[r²SCAN] amorphous In-Zn oxide (In:Zn = 1:2), O atom (bonded to 2 In and 2 Zn; 3.15 Å from the defect) at interstitial H (charge -1; as a hydroxyl; nearest metals Zn at 2.3 Å, In at 2.4 Å, Zn at 2.5 Å, Zn at 2.6 Å and In at 3.1 Å) (remark: not checked against measurements; a learned potential made the glass; it may ionize in a larger cell; metals trap two of the electrons, and in HSE06 such forms are almost never as stable as charge +1; includes a lasting rearrangement of the glass; without the cell's charged background, about 0.2 eV higher per unit of positive charge; with the core hole its sign may differ): O 1s binding energy shift in the initial-state approximation, relative to the O mean in the pristine film = 0.31 eV, ΔE_B(O 1s, initial state) with respect to the same site in the defect-free cell = 0.14 eV
[r²SCAN] non-crystalline Ga-Zn oxide of metal composition Ga:Zn = 5:1, O atom (neighbours Ga at 1.93 Å (which has 4 O), Ga at 1.95 Å (5 O), Ga at 1.95 Å (3 O), Zn at 2.37 Å (6 O); 2.67 Å from the defect) at an O vacancy (charge 0; the missing O was bonded to 3 Ga; nearest metals Ga at 1.5 Å, Ga at 1.6 Å, Ga at 2.8 Å, Ga at 3.1 Å and Ga at 3.7 Å) (remark: not checked against measurements; a learned potential made the glass; with the core hole its sign may differ): O 1s binding energy shift in the initial-state approximation, relative to the O mean in the pristine film = 0.41 eV, ΔE_B(O 1s, initial state) with respect to the same site in the defect-free cell = 0.50 eV
[r²SCAN] amorphous In-Ga-Zn-O (In:Ga:Zn = 2:1:3), O atom (bonded to 1 In and 2 Zn; to 2 In and 2 Zn without the defect; 2.70 Å from the defect) at an O vacancy (charge 0; the missing O was bonded to 3 In and 1 Zn; nearest metals In at 2.2 Å, In at 2.3 Å, Zn at 2.4 Å, Zn at 3.2 Å and Zn at 3.2 Å) (remark: not checked against measurements; a learned potential made the glass; it may ionize in a larger cell; includes a lasting rearrangement of the glass; with the core hole its sign may differ): O 1s binding energy shift in the initial-state approximation, relative to the O mean in the pristine film = -0.82 eV, ΔE_B(O 1s, initial state) with respect to the same site in the defect-free cell = -0.57 eV
[r²SCAN] amorphous In-Zn oxide (In:Zn = 2:1), O atom (bonded to 3 In and 1 Zn; 3.89 Å from the defect) at interstitial H (charge -1; as a hydroxyl; nearest metals Zn at 2.4 Å, In at 2.5 Å, Zn at 2.8 Å, Zn at 2.8 Å and Zn at 2.9 Å) (remark: not checked against measurements; a learned potential made the glass; it may ionize in a larger cell; metals trap two of the electrons, and in HSE06 such forms are almost never as stable as charge +1; includes a lasting rearrangement of the glass; without the cell's charged background, about 0.2 eV higher per unit of positive charge; with the core hole its sign may differ): O 1s binding energy shift in the initial-state approximation, relative to the O mean in the pristine film = 0.39 eV, ΔE_B(O 1s, initial state) with respect to the same site in the defect-free cell = -0.06 eV
[r²SCAN] amorphous In-Ga-Zn-O (In:Ga:Zn = 3:2:1), O atom (bonded to 4 In; 3.36 Å from the defect) at interstitial H (charge +1; as a hydroxyl; nearest metals In at 2.5 Å, In at 2.5 Å, In at 2.6 Å, In at 3.1 Å and Ga at 3.3 Å) (remark: not checked against measurements; a learned potential made the glass; without the cell's charged background, about 0.2 eV higher per unit of positive charge; with the core hole its sign may differ): O 1s binding energy shift in the initial-state approximation, relative to the O mean in the pristine film = -0.16 eV, ΔE_B(O 1s, initial state) with respect to the same site in the defect-free cell = 0.02 eV
[r²SCAN] amorphous In-Ga-Zn-O (In:Ga:Zn = 4:1:1), O atom (bonded to 1 In and 2 Zn; 3.09 Å from the defect) at interstitial H (charge +1; as a hydroxyl; nearest metals In at 2.5 Å, In at 2.5 Å, In at 2.8 Å, In at 3.0 Å and In at 3.3 Å) (remark: not checked against measurements; a learned potential made the glass; without the cell's charged background, about 0.2 eV higher per unit of positive charge; with the core hole its sign may differ): O 1s binding energy shift in the initial-state approximation, relative to the O mean in the pristine film = -0.58 eV, ΔE_B(O 1s, initial state) with respect to the same site in the defect-free cell = 0.06 eV
[r²SCAN] non-crystalline Ga-Zn oxide of metal composition Ga:Zn = 1:1, O atom (bonded to 2 Ga and 1 Zn; 3.13 Å from the defect) at interstitial H (charge +1; as a hydroxyl; nearest metals Ga at 2.4 Å, Zn at 2.6 Å, Ga at 2.7 Å, Zn at 2.9 Å and Ga at 3.1 Å) (remark: not checked against measurements; a learned potential made the glass; without the cell's charged background, about 0.2 eV higher per unit of positive charge; with the core hole its sign may differ): O 1s binding energy shift in the initial-state approximation, relative to the O mean in the pristine film = 0.05 eV, ΔE_B(O 1s, initial state) with respect to the same site in the defect-free cell = 0.07 eV
[r²SCAN] non-crystalline In-Ga oxide of metal composition In:Ga = 1:5, O atom (bonded to 1 In and 2 Ga; 3.80 Å from the defect) at interstitial H (charge +1; as a hydroxyl; nearest metals Ga at 2.5 Å, Ga at 2.6 Å, In at 2.8 Å, Ga at 2.8 Å and Ga at 2.8 Å) (remark: not checked against measurements; a learned potential made the glass; includes a lasting rearrangement of the glass; without the cell's charged background, about 0.2 eV higher per unit of positive charge; with the core hole its sign may differ): O 1s binding energy shift in the initial-state approximation, relative to the O mean in the pristine film = 0.05 eV, ΔE_B(O 1s, initial state) with respect to the same site in the defect-free cell = 0.06 eV
[r²SCAN] amorphous In2O3, O atom (bonded to 4 In; 3.67 Å from the defect) at interstitial H (charge +1; as a hydroxyl; nearest metals In at 2.6 Å, In at 2.6 Å, In at 2.6 Å, In at 2.7 Å and In at 2.8 Å) (remark: not checked against measurements; a learned potential made the glass; without the cell's charged background, about 0.2 eV higher per unit of positive charge; with the core hole its sign may differ): O 1s binding energy shift in the initial-state approximation, relative to the O mean in the pristine film = 0.39 eV, ΔE_B(O 1s, initial state) with respect to the same site in the defect-free cell = 0.06 eV
[r²SCAN] non-crystalline Ga-Zn oxide of metal composition Ga:Zn = 1:5, O atom (bonded to 4 Zn; 3.03 Å from the defect) at an O vacancy (charge 0; the missing O was bonded to 1 Ga and 3 Zn; nearest metals Zn at 1.5 Å, Zn at 1.6 Å, Zn at 1.6 Å, Ga at 2.6 Å and Zn at 3.2 Å) (remark: not checked against measurements; a learned potential made the glass; with the core hole its sign may differ): O 1s binding energy shift in the initial-state approximation, relative to the O mean in the pristine film = -0.29 eV, ΔE_B(O 1s, initial state) with respect to the same site in the defect-free cell = -0.11 eV
[r²SCAN] non-crystalline In-Zn oxide of metal composition In:Zn = 5:1, O atom (bonded to 4 In; 3.60 Å from the defect) at an O vacancy (charge 0; the missing O was bonded to 2 In and 1 Zn; nearest metals In at 1.2 Å, In at 2.1 Å, Zn at 2.2 Å, Zn at 3.1 Å and In at 3.4 Å) (remark: not checked against measurements; a learned potential made the glass; with the core hole its sign may differ): O 1s binding energy shift in the initial-state approximation, relative to the O mean in the pristine film = 0.34 eV, ΔE_B(O 1s, initial state) with respect to the same site in the defect-free cell = 0.03 eV
[r²SCAN] non-crystalline In-Zn oxide of metal composition In:Zn = 1:3, O atom (bonded to 1 In and 2 Zn; to 1 In and 3 Zn without the defect; 3.01 Å from the defect) at an O vacancy holding one H (charge +1; as H on metal; the missing O was bonded to 1 In and 3 Zn; nearest metals In at 1.8 Å, Zn at 2.1 Å, Zn at 2.2 Å, Zn at 2.2 Å and In at 3.3 Å) (remark: not checked against measurements; a learned potential made the glass; without the cell's charged background, about 0.2 eV higher per unit of positive charge; with the core hole its sign may differ): O 1s binding energy shift in the initial-state approximation, relative to the O mean in the pristine film = 0.04 eV, ΔE_B(O 1s, initial state) with respect to the same site in the defect-free cell = 0.11 eV